* Al1 Mo2 W1 (space group P2/m): GGA-PBEsol density of states within about 0.2 eV of the Fermi level 0.702 states/eV per atom, mean Fermi velocity 4.079 10⁵ m/s
* In1 Ni2 Sb1 (space group Pmn21), uniaxial strain ε = -2% along [010]: GGA-PBEsol density of states within about 0.2 eV of the Fermi level 0.345 states/eV per atom, energy relative to the unstrained cell 1.395 meV/atom, uniaxial stress, positive in tension -1.244 GPa